Crystal  Symmetry  Case  Method  Result
AuCuSn2  No. 164  +1.5% biaxial strain parallel to (0001)  PBEsol  lattice constant a 4.288 Å; lattice constant c 15.69 Å; density 9.928 g/cm³; mean distance to the nearest neighbour 2.666 Å; shortest distance from Au to its first shell of neighbours 2.596 Å; longest distance from Au to its first shell of neighbours 2.855 Å
YAgO3  P63cm  -  PBE  lattice constant a 6.486 Å; lattice constant c 11.56 Å; density 5.788 g/cm³; mean distance to the nearest neighbour 2.106 Å